DFT results

Formula & Symmetry & Method & E_form of a 5 nm particle from MLFF-relaxed slabs not re-relaxed in DFT [eV atom⁻¹] \\
\hline
AgPS3 & C2/m, #12 & r2SCAN+rVV10, with faces that a learned potential relaxed and DFT didn't & -0.192 \\
ordered In0.5Ga1.5O3 & Cm, #8 & r2SCAN, with faces that a learned potential relaxed and DFT didn't & -1.809 \\
Ti5Sb3 & Pnma, #62 & r2SCAN+rVV10, with faces that a learned potential relaxed and DFT didn't & -0.370 \\
RbB3O5 & P212121 & r2SCAN, with faces that a learned potential relaxed and DFT didn't & -2.513 \\